r²SCAN+SOC predicts that the (010) surface of LaZn2GaGe (Imm2) (6.4 Å film) has a surface energy of 0.97 J/m2.
DFT (PBEsol) predicts that Fe_Co in CoPd2Sc3 (P4/mmm, No. 123) (1 in 4) (remark: doubtful) has a net spin moment of the cell of 0.000 μB, a largest spin moment on one atom of 0.000 μB and a spin polarisation near the Fermi level of 2.43 %.
MACE-MPA-0 (machine-learned potential) gives Ti6NiAg3Al2 (I4mm) a volume of 16.2 Å³/atom.
DFT (r2SCAN) predicts that Mo_Ni in In3Ni2 (P-3m1, No. 164) (1 in 12) has a lattice constant a of 4.417 Å, a lattice constant c of 5.320 Å, a mean distance from the doped site to its 11 nearest neighbours of 2.800 Å and a change in volume per atom of 2.166 %.
DFT (r2SCAN) gives a neutral Ga-on-In antisite (site 3 of 3) in Sc3In3Ga2N8 (Cm) (48-atom cell) a mean outward shift of the defect site's first shell of neighbours of -0.091 Å and a largest shift of a host atom of 0.123 Å.
BLYP+U gives OPrSbZn (P4/nmm, No. 129) a net moment of 0.50 μB/atom.
DFT (PBEsol) gives V_Fe× in Fe2GaSi (P4/mmm, No. 123) (32-atom cell, from the pure elements) a defect formation energy of 1.11 eV.
hybrid DFT (HSE06) predicts that AuMoTi2 (Fm-3m, No. 225) (remark: doubtful: it includes the strain energy of another functional's geometry) has an energy of formation of -0.26 eV/atom.
HSEsol predicts that V_Hf× in Hf2LaZn9 (R-3m, No. 166) (36-atom cell) has a density of states within about 0.4 eV of the Fermi level of 0.457 states/eV per atom.
PBEsol+DMFT gives a (110) slab of Al4CoIr5 (P4/mmm, No. 123) (6.3 Å film) a largest lasting moment of a d shell in the paramagnet of 1.698 μB and a largest instantaneous moment of a d shell of 1.942 μB.
BEEF-vdW gives Ca2Pt2In (C2/c) a density of states within about 0.2 eV of the Fermi level of 0.371 states/eV per atom.
AM05 predicts that Cd4MgS3Te2 (I-4m2, No. 119) (remark: doubtful) has a hole mass (harmonic mean over directions) of 0.322 m_e.
DFT (r2SCAN) predicts that Mn_Sc (site 2 of 5) in Al3FeSc12 (P4/mmm, No. 123) (1 in 24) has a density of states within about 0.4 eV of the Fermi level of 1.001 states/eV per atom and a largest spin moment on one atom of 4.180 μB.
hybrid DFT (HSE06) gives Ba_K in beta-KP2SbSe6 (1 in 4) a calculated widest gap near the Fermi level of 1.306 eV, a calculated gap between filled and empty levels of 0.912 eV, a net spin moment of the cell of 1 μB and a largest spin moment on one atom of 0.342 μB.
DFT (LDA) gives In_Zn (site 5 of 7) in CdTe8Zn7 (P3m1, No. 156) (1 in 21) (remark: doubtful) a net spin moment of the cell of 0.000 μB and a largest spin moment on one atom of 0.000 μB.
hybrid DFT (HSE06) gives the (001) surface of Ir2In5 (C2/c) (7.6 Å film) a work function of 4.18 eV.